Simulation summary

Li3Pt4Ge (R-3m) / r2SCAN / density ρ: 13.93 g/cc / E_compound − E_competing phases: 29 meV per atom / cohesion energy: 4.54 eV per atom / density of states at the Fermi energy: 0.14 per eV per atom
Nb2TaN4 (P4/mmm, No. 123) / r2SCAN / density ρ: 8.93 g/cc / E_compound − E_competing phases: 178 meV per atom / cohesion energy: 6.80 eV per atom / density of states at the Fermi energy: 0.23 per eV per atom